Q: What does r2SCAN+D3(BJ) give for a two-dimensional structure of InGaSSe [No. 160] (thickness 1 layer)?
A: The average electron effective mass is 0.19 m_e.

Q: What does PBE give for the GeSiO₄ (100) surface [No. 65] (slab thickness = 6.1 Å)?
A: The VBM depth below vacuum is 8.2 eV.

Task: estimate the PBEsol result for a two-dimensional structure of PbSe (lead(II) selenide).
Answer: theoretical VBM–CBM gap 1.1 eV

Q: What does MS2 give for Sb at the Ru position (Sb_Ru) in RuO₂ (ruthenium(IV) oxide) [No. 141] (with 25% antimony)?
A: The density of electronic states g(E) within roughly 0.4 eV on either side of the Fermi level is 0.548 states/eV per atom.

Q: What does PBEsol give for the Zr₃CN₂ (010) surface [No. 71] (slab thickness = 9.2 Å)?
A: The work function Φ is 2.6 eV.

Task: estimate the PET-OMAD-S (machine-learned potential) result for SnSi₅C₆ [No. 8].
Answer: B0 196 GPa

Q: What does r²SCAN give for the (100) surface of Sc3CoC4 [Immm] (6.8 Å film)?
A: The theoretical VBM–CBM gap is 0.0 eV.
Measurements on bulk Sc3CoC4 (Immm) find a band gap of 0 eV (a metal, no gap).

Q: What does PBE give for Be3Zn3S4Se2 [Cm]?
A: The average electron effective mass is 0.22 m_e.

Task: estimate the PBEsol result for a (100) slab of PbS₂ (lead(IV) sulfide) [No. 140] (slab thickness = 9.1 Å).
Answer: nearest-neighbor distance averaged over all atoms 2.367 Å, separation of the film's two opposite outermost atomic planes 7.234 Å and minimum distance between any two atoms 2.067 Å

Q: What does LDA give for a two-dimensional structure of chromium tantalum telluride CrTaTe₄ [No. 31] (2 layers thick)?
A: The net magnetization is 0.5 μB per atom.

Task: estimate the LDA result for a neutral Te vacancy (V_Te) in Al₄TeSe₂S [No. 156] (32-atom host supercell).
Answer: theoretical largest energy gap near the Fermi level 0.626 eV and theoretical HOMO-LUMO gap 0.626 eV

Task: estimate the r²SCAN result for a (010) slab of Nb-Mo compound NbMo₂ [No. 69] (slab thickness = 9.0 Å).
Answer: work function Φ 4.5 eV

Task: estimate the PET-OMAD-S (machine-learned potential) result for NbSiC₂ [No. 186] (remark: without LO-TO splitting).
Answer: top zone-centre optical mode 726 cm⁻¹

Q: What does LDA give for CdHg3Br8 [Pmm2]?
A: The orientationally averaged effective hole mass (harmonic average) is 0.537 m_e.

Q: What does r²SCAN give for the Mo-Ru compound MoRu [No. 187]?
A: The density of electronic states g(E) within roughly 0.2 eV on either side of the Fermi level is 0.848 states/eV per atom and the average Fermi velocity is 5.288 10⁵ m/s.

Q: What does RPBE give for a (101̄0) slab of WN (tungsten mononitride) [No. 186] (slab thickness = 10.0 Å)?
A: The density of electronic states g(E) within roughly 0.4 eV on either side of the Fermi level is 0.603 states/eV per atom.